When ordered Ge₀.₄Si₀.₆ (space group No. 160) ((0001)-plane biaxial strain: +2%) is calculated with LDA (remark: doubtful), the electron effective mass is 0.32 m0.
When ordered TlI₀.₅Br₀.₅ (space group No. 123) is calculated with PBE, the electron effective mass is 0.32 m0.
We ran PBEsol on the zirconium tungsten oxide ZrWO₅ (space group No. 107) and found that its electron effective mass is 0.42 m0.
When the strontium hafnium titanium oxide Sr₂HfTiO₆ (space group No. 123) (under 20 GPa) is calculated with PBEsol, the electron effective mass is 0.56 m0.